Q: What does r2SCAN+rVV10 give for the (11-20) surface of KAlSbH (space group P3m1)?
A: The ionization potential is 4.40 eV.

Task: estimate the r2SCAN+rVV10 result for the (100) surface of BaIn2SiTe6 (space group I422).
Answer: ionization potential 5.24 eV

Q: What does r²SCAN give for Bi2 Ge1 Te4 (0001) (space group R-3m, #166)?
A: The ionization potential is 5.39 eV.

Task: estimate the r2SCAN+rVV10 result for Al1 In1 O3 (10-10) (space group P63/mmc, #194).
Answer: ionization potential 5.79 eV

Q: What does r2SCAN+rVV10 give for the (100) surface of CoSbS (space group P21/c) (no spin)?
A: The ionization potential is 4.93 eV.

Q: What does r2SCAN+rVV10 give for Ge1 Rh1 Te1 (001) (space group Pbca, #61)?
A: The ionization potential is 5.32 eV.

Q: What does r²SCAN give for rock-salt lead monotelluride (100) (space group Fm-3m, #225)?
A: The ionization potential is 4.76 eV.
When PbTe (Fm-3m) is measured, the ionisation energy is 5 eV (photoemission threshold).

Q: What does r2SCAN+rVV10 give for cadmium diiodide (001) (space group P42/nmc, #137)?
A: The ionization potential is 6.51 eV.

Task: estimate the r2SCAN+rVV10 result for In2 Lu4 Se7 (010) (space group Amm2, #38).
Answer: ionization potential 4.57 eV

Q: What does r2SCAN+rVV10 give for H2 N2 Si1 (010) (space group Pca21, #29)?
A: The ionization potential is 5.39 eV.

Q: What does r2SCAN+rVV10 give for the (010) surface of BaTiO3 (space group Cmcm)?
A: The ionization potential is 2.87 eV.

Task: estimate the vdW-DF-cx result for O4 Sn2 Th1 (001) (space group I4/mmm, #139).
Answer: ionization potential 5.02 eV

Q: What does r2SCAN+D4 give for Cd1 I1 (001) (space group C2/m, #12)?
A: The ionization potential is 5.70 eV.

Task: estimate the r2SCAN+rVV10 result for Al1 La1 N2 (01-12) (space group P3121, #152).
Answer: ionization potential 4.05 eV

Task: estimate the rev-vdW-DF2 result for β-hafnium nitride iodide (0001).
Answer: ionization potential 5.21 eV

Task: estimate the r2SCAN+rVV10 result for the (010) surface of Cs2Nb2O5S (space group P-1).
Answer: ionization potential 4.03 eV

Q: What does r2SCAN+rVV10 give for barium imide (110) (space group Pnma, #62)?
A: The ionization potential is 2.61 eV.

Q: What does r2SCAN+rVV10 give for the (01-12) surface of TaReO6 (space group R-3)?
A: The ionization potential is 7.81 eV.

Q: What does r²SCAN give for Al1 Na1 O6 Ti2 (0001) (space group P-3, #147)?
A: The ionization potential is 4.36 eV.

Q: What does r²SCAN give for Ac1 B1 O3 (110) (space group P21/m, #11)?
A: The ionization potential is 5.74 eV.

Q: What does r2SCAN+rVV10 give for the (01-1) surface of RaUO4 (space group P-1)?
A: The ionization potential is 4.89 eV.

Task: estimate the r2SCAN+rVV10 result for the (11-20) surface of AgAlSeS (space group P3m1).
Answer: ionization potential 5.82 eV

Q: What does r2SCAN+rVV10 give for Ce1 O4 Th1 (101) (space group P4/mmm, #123)?
A: The ionization potential is 6.27 eV.

Task: estimate the r2SCAN+rVV10 result for the (011) surface of CsN3 (space group Pnma).
Answer: ionization potential 5.11 eV

Q: What does r2SCAN+rVV10 give for calcium dioxide (10-1) (space group C2/c, #15)?
A: The ionization potential is 5.31 eV.

Task: estimate the r²SCAN result for Ba2 Pd1 Sb1 (311) (space group Fm-3m, #225).
Answer: ionization potential 2.07 eV

Q: What does r2SCAN+rVV10 give for the (101) surface of GeF2 (space group P212121)?
A: The ionization potential is 6.86 eV.

Q: What does r2SCAN+rVV10 give for rubidium niobate (110) (space group P4mm, #99)?
A: The ionization potential is 6.11 eV.

Task: estimate the r²SCAN result for the (0001) surface of LiScS2 (space group R-3m).
Answer: ionization potential 4.42 eV

Task: estimate the r2SCAN+rVV10 result for B2 thallium monobromide (211).
Answer: ionization potential 5.85 eV

Q: What does r2SCAN+rVV10 give for the (001) surface of CuN3 (space group Cmcm)?
A: The ionization potential is 4.02 eV.

Q: What does r2SCAN+rVV10 give for As1 Ba2 N1 Zn1 (101) (space group P4/mmm, #123)?
A: The ionization potential is 2.35 eV.